According to GGA-PBEsol, the band of the O-H stretch of OH bonded to Si (one mode per cell) at the reacting site before the step Si-O-H* + HfCl4 → Si-O-HfCl3* + HCl (earlier: SiCl4 binds at O-H and loses Cl as HCl, then H2O replaces the grafted group's Cl with OH, releasing HCl (three times)) on α-cristobalite SiO2(101) with 4.9 single silanols per nm² (1.6 nm² cell) (remark: such values missed their lab check in r2SCAN+rVV10) has a harmonic wavenumber of 3757 cm-1.
According to ωB97M-V/SMD//B3LYP-D4, the first transition state in the aqueous cleavage of the Si-H bond of Si(SiH3)3-H (a cluster model of silicon) by OH⁻ (4 further explicit waters, etchant at 1 mol/L, associative path; at this point: Si-O forms) has a Si-H Wiberg bond order (bond to the leaving group) of 0.81, an intrinsic atomic orbital charge on the central Si of 0.12 e, an intrinsic atomic orbital charge on the leaving H of -0.23 e and a Si-O Wiberg bond order (forming bond) of 0.18.
According to harmonic transition-state theory on RPBE//rev-vdW-DF2, the reaction Rh(acac)(cod)* → Rh(cyclo[CH2CH2CHCHCH2CHCHCH])(acac)* + H* on Rh(211) precovered with 7.3 CO per nm² (1.78 nm² cell, acac: acetylacetonate, cod: 1,5-cyclooctadiene) (remark: may be too fast, as any rise to the separated fragments isn't counted; the reactant is unbound in this method, so this means little) has a log10 of the forward rate constant in s⁻¹ (200 °C) of -9.7, a log10 of the forward rate constant in s⁻¹ (300 °C) of -5.9 and a log10 of the forward rate constant in s⁻¹ (400 °C) of -3.2.
According to HSE06-D3(BJ)//r2SCAN+rVV10, the etch step (*Ge)(*GeH)2GeCl + HCl(g) → (*GeH)2GeCl2 + *GeH (HCl breaking the Ge-Ge back bond) on Ge(110) with a monolayer of H (one on each outermost Ge atom) (1.36 nm² cell) (remark: not checked against measurements) has an adsorption energy before reaction (negative if bound) of -0.23 eV and a reaction energy (from the separated reactants to the product) of -0.02 eV.
At the r²SCAN level, the silicon–vacancy complex (Si_Ga–V_Ga) in gallium(III) nitride (GaN) (charge -2, C1 symmetry, local vibrational mode: the 2nd highest of 6 found about its light atoms, mostly of atoms other than the defect's Si) (remark: the defect has a further local mode, which wasn't calculated; may lie within the host's longitudinal optical band) shows a harmonic wavenumber of 764 cm-1, a harmonic wavenumber (³⁰Si in place of ²⁸Si at the defect's Si) of 762 cm-1 and a harmonic wavenumber (¹⁵N in place of ¹⁴N at an N 1.79 Å from the defect's Si) of 757 cm-1.
According to rev-vdW-DF2, the reaction NH3* → NH2* + H* on Mo(321) precovered with 3.0 (CH3)3CN per nm² (1.67 nm² cell) (remark: this method missed its lab check on clean surfaces' barriers; the layer rearranges into a lower form than its reference; the layer has a lower arrangement that the search missed; counts from the reactant's rearranged layer; the top may be too high, as its layer is in a higher form than the reactant's; the search may have missed a lower arrangement of the layer) has an activation barrier from the adsorbed reactant of 0.73 eV.
According to DD-r2SCAN, the zirconium–vacancy complex (Zr_La–V_O) in hexagonal lanthana (P-3m1, #164) (in its lowest form at each charge) (remark: not checked against measurements) has a relaxation volume (charge +2, Fermi level at the valence band top) of -8.1 Å³ and a relaxation volume (charge +2, Fermi level at the conduction band bottom) of -7.1 Å³.
According to harmonic transition-state theory on optB88-vdW//rev-vdW-DF2, H loss from adsorbed CH3OH to give CH3O* and H* on Ru(0001) after preadsorption of 1.9 C5H5 per nm² (1.59 nm² cell) (remark: the same calculation in rev-vdW-DF2 missed its lab check on clean surfaces' barriers) has a log10 of the forward rate constant in s⁻¹ (200 °C) of 9.2, a log10 of the forward rate constant in s⁻¹ (300 °C) of 9.8, a log10 of the forward rate constant in s⁻¹ (400 °C) of 10.2 and a log10 of the backward rate constant in s⁻¹ (300 °C, per site at unit coverages) of 3.6.